crystal, symmetry, case, functional, remark, defect formation energy [eV]
CuAu5Ca6, C2/m, "neutral copper antisite on the calcium site (CuCa) (next to 6 Au and 2 Cu), 36-atom cell, from the pure elements", SevenNet-l3i5 (machine-learned potential), -, 1.43
GaSc3, Pm-3m, "neutral missing gallium atom (VGa), 32-atom cell, Sc-rich", GAM, doubtful: it includes the strain energy of another functional's geometry, 3.14
Hf3PtSe8, C2/m, "neutral H interstitial, 36-atom cell, from the pure elements", SOGGA, doubtful: it includes the strain energy of another functional's geometry, 0.59
In8N5As3, P3m1, "neutral In vacancy (site 7 of 8), 48-atom cell, from the pure elements", r2SCAN+SOC, -, 4.09
Ag2TbSi2, I4/mmm, "neutral missing terbium atom (VTb), 25-atom cell, from the pure elements", r²SCAN, -, 4.11
ZrSHCl, R3m, "neutral chlorine antisite on the sulfur site (ClS), 28-atom cell, from the pure elements", r2SCAN+D3(BJ), -, 0.78
Al2InN2P, Cm, "neutral missing phosphorus atom (VP) (next to 4 Al), 36-atom cell, from the pure elements", mBEEF, doubtful: it includes the strain energy of another functional's geometry, 3.48
TaMoCuAl8, Cm, "neutral Cu-on-Al antisite (next to 7 Al, 3 Cu and 2 Mo), 33-atom cell, from the pure elements", HSE, doubtful: it includes the strain energy of another functional's geometry, 0.47
SnGdO, P4/nmm, "neutral missing oxygen atom (VO), 24-atom cell, from the pure elements", HSE, doubtful: it includes the strain energy of another functional's geometry, 5.59
Al2CuRh3, P4/mmm, "neutral missing rhodium atom (VRh) (8-fold site), 24-atom cell, from the pure elements", vdW-DF-cx, doubtful: it includes the strain energy of another functional's geometry, 1.60
Zn3PdY3Si2, P31m, "neutral zinc antisite on the silicon site (ZnSi), 27-atom cell, from the pure elements", r²SCAN, -, 1.05
InAu2Ti3, P4/mmm, "neutral interstitial indium (In_i), 24-atom cell, from the pure elements", GGA-PBEsol, doubtful: two programs disagree under PBEsol, 4.37
TiScO, P4/nmm, "neutral missing scandium atom (VSc), 24-atom cell, from the pure elements", HSE, doubtful: it includes the strain energy of another functional's geometry, 0.83
Ga4InPSb4, R3m, "neutral interstitial gallium (Ga_i), 30-atom cell, from the pure elements", PET-MAD-S 1.6 (machine-learned potential), -, 1.74
coldwellite (Ag2Pd3S), -, "neutral sulfur antisite on the palladium site (SPd), 24-atom cell, from the pure elements", r²SCAN, -, 1.39
NbMoO4, I-4m2, "neutral Mo vacancy, 30-atom cell, from the pure elements", PET-MAD-S 1.6 (machine-learned potential), -, 1.06